crystal	space group	case	method	remark	result
Sn₂W₂S₃Se₅	Pm	-	PBE+D3(BJ)	-	mean distance from the Sn site to its 6 nearest neighbours 2.823 Å
Ta₅NbC₆	P-3m1	-	revTPSS	doubtful: it includes the strain energy of another functional's geometry	formation energy -0.71 eV/atom
B20 RuGe	-	at 4 GPa	r2SCAN	-	volume 14.0 Å³/atom
SnLi₂F₆	P-31m	-	PBEsol	-	volume 11.0 Å³/atom
Ru₂SrBaO₆	P4/mmm	-	PBEsol	-	density of states within about 0.2 eV of the Fermi level 0.520 states/eV per atom; spin polarisation near the Fermi level 5.84 %
Co2CuPtAl4	P1	+1.6% uniaxial strain along [001], other dimensions held	PBEsol	-	theoretical band gap 0.00 eV
HgZnSe2	P3m1	P3m1 order with 12% unlike pairs	Stillinger-Weber (force field)	-	volume 25.3 Å³/atom
Nb₂S₃Se	-	2D sheet, at the lattice parameters of Mo₂S₃Se	r2SCAN	doubtful	work function 5.95 eV
Pb2ZrTiO6	Pmm2	-	PBEsol	-	volume 13.6 Å³/atom
RuPd4AlI2	-	sheet, +3% biaxial strain in its plane	PBE	-	work function 4.76 eV
InPdLu	P-62m	biaxially strained by -1% in the (0001) plane	r2SCAN	-	volume 20.6 Å³/atom
NaAsNBr	R3m	-	PBEsol	-	theoretical smallest direct gap 1.689 eV
GeSi₃O₈	Pmmm	biaxially strained by +1.6% in the (001) plane	PBEsol	-	lattice constant a 2.778 Å; lattice constant b 6.100 Å; lattice constant c 6.005 Å; density 4.650 g/cm³; mean distance to the nearest neighbour 1.808 Å; shortest distance from O to its first shell of neighbours 1.782 Å
MgZnTe2	R-3m	-	PBE	doubtful	density of states within about 0.2 eV of the Fermi level 0.280 states/eV per atom
SnZrO₄	Pc	-	PBEsol+U	-	hole mass (harmonic mean over directions) 2.381 m_e
AlGaSb₂	P3m1	-	PBEsol	-	shear modulus (Hill average) 29.47 GPa; Young's modulus (Hill average) 74.58 GPa; elastic constant C11 96.83 GPa; elastic constant C12 35.24 GPa; elastic constant C13 24.97 GPa
HfTi2N3	C2/m	+1.5% biaxial strain in the (001) plane	PBE	-	density of states within about 0.4 eV of the Fermi level 0.410 states/eV per atom; energy relative to the unstrained cell 7.367 meV/atom; mean in-plane stress, positive in tension 7.422 GPa
V₂Sn₃O₈	-	2D sheet, biaxial strain ε∥ = +3.6%	PBE	-	electron effective mass 1.49 m_e
Mo₇Ta	C2/m	-	EAM (force field)	-	volume 15.9 Å³/atom
MoNbS₄	P-6m2	ε_[11-20] = +1.5%, uniaxial	PBE+D3(BJ)	-	density of states within about 0.2 eV of the Fermi level 0.434 states/eV per atom; energy relative to the unstrained cell 1.955 meV/atom; uniaxial stress, positive in tension 2.569 GPa
Cd₃MgTe₄	Cm	+2.4% (010) biaxial strain, out-of-plane dimension fixed	HSE06@PBE	-	theoretical smallest direct gap 1.644 eV
Cd₄S₂SeTe	Pm	at 2 GPa	r2SCAN	-	volume 27.7 Å³/atom
NbZr₂HfO₈	I-4	-	MACE-MPA-0 (machine-learned potential)	-	elastic constant C11 387.2 GPa; elastic constant C12 132.9 GPa; elastic constant C13 98.02 GPa; elastic constant C33 322.1 GPa; elastic constant C44 11.91 GPa
AlB₇N₈	Pmm2	at 3 GPa	PBE+D3(BJ)	-	lattice constant a 2.568 Å; lattice constant b 12.41 Å; lattice constant c 4.517 Å; density 2.477 g/cm³; mean distance to the nearest neighbour 1.472 Å; shortest distance from B to its first shell of neighbours 1.327 Å